First-principles data

Task: estimate the DFT (PBEsol) result for hexagonal HfN (P6₃/mmc) (remark: doubtful).
Answer: average v_F 5.337 10⁵ m/s

Q: What does GW (G0W0 from r2SCAN) give for rhombohedral ordered Ga₀.₂Al₀.₈As₀.₄Sb₀.₆ (R3m)?
A: The calculated width of the largest electronic gap close to E_F is 1.115 eV and the calculated electronic gap between occupied and empty levels is 1.115 eV.

Task: estimate the WC result for tetragonal GeSi₂ (I4₁/amd).
Answer: calculated direct band gap 0.378 eV

Task: estimate the DFT (PBEsol) result for a neutral silicon vacancy defect (Vac_Si) (next to 1 Mo, 2 Nb, 5 Si and 2 W) in tetragonal NbWMo₂Si₈ (I4/mmm) (24-site supercell).
Answer: near-Fermi-level density of states (DOS, window half-width ≈ 0.4 eV) 0.409 states/eV per atom

Q: What does WC give for lanthanum-site barium (Ba_La) in orthorhombic LaRu₂AlO₆ (Pmn2₁) (1-in-4 replacement) (remark: doubtful: it includes the strain energy of another functional's geometry)?
A: The substitution energy is 2.53 eV.

Task: estimate the N12 result for the (112̄0) surface of rhombohedral PtCu₃ (R3̄m) (t_film = 6.6 Å).
Answer: work function φ 4.27 eV

Q: What does hybrid DFT (HSE06) give for the (1 0 0) surface of monoclinic YHOSe (P2₁/m) (t_film = 5.1 Å)?
A: The z_max − z_min of the slab's atomic positions is 3.623 angstrom and the smallest interatomic separation is 0.965 angstrom.

Q: What does DFT (PBEsol) give for the (101̄0) surface of hexagonal NaSrBi (P6̄2m) (t_film = 21.6 Å)?
A: The calculated direct band gap is 0.239 eV.